{"formula": "LuZrCo2Si2", "sg": "P2_1/m", "case": "(20-1)-oriented surface, non-spin-polarized", "xc": "DFT (PBEsol)", "surface energy [J/m²]": 2.1}
{"formula": "Li4La2BeSiO8", "sg": "P-42m", "case": "(103) surface", "xc": "r2SCAN meta-GGA", "surface energy [J/m²]": 1.0}
{"formula": "TaWCoNiB2", "sg": "Pmn21", "case": "(112) surface, no spin", "xc": "r2SCAN meta-GGA", "surface energy [J/m²]": 3.4}
{"formula": "Cs3HgInTeS3", "sg": "P2_1/c", "case": "(110)-oriented surface", "xc": "r2SCAN meta-GGA", "surface energy [J/m²]": 0.2}